rSCAN gives cubic ordered Ba0.25Sr0.75S (Pm-3m) (remark: doubtful: it includes the strain energy of another functional's geometry) a ΔE_mix vs. Fm-3m SrS and Fm-3m BaS of 29.37 meV/atom.